DFT results

compound & space group & functional & G [GPa] & Young's modulus E [GPa] \\
\hline
Zr2Ni2Cu5 & C2/m & DFT (PBEsol) & 70 & 184 \\